Crystal & Symmetry & Case & Method & True tensile stress at 12.5% strain [GPa] & True tensile stress at 15% strain [GPa] \\
\hline
Mo & Im$\bar{3}$m, No. 229 & ordered substitutional alloy with Zr occupying 1/16 of the Mo sites, charge-neutral Mo$_{15}$Zr cell with Pm-3m symmetry, uniaxial tensile loading along [100], all other stress components relaxed to zero & DFT-PBEsol & 27.7 & 27.0 \\